First-principles data

Within rev-vdW-DF2, the band of the Si-O stretch of OH bonded to Si (mixed with the motion of the slab's own bonds; 4 modes per cell) at the reacting site before the step O-H* + SiH3(NiPr2) → O-SiH3* + HNiPr2 on amorphous SiO2 with a surface OH density of 4.1 nm⁻² (A_cell = 1.5 nm²) (remark: such values missed their lab check in r2SCAN+rVV10; one small patch, and a learned potential made the glass) is found to have a harmonic wavenumber (intensity-weighted mean) of 945 cm-1.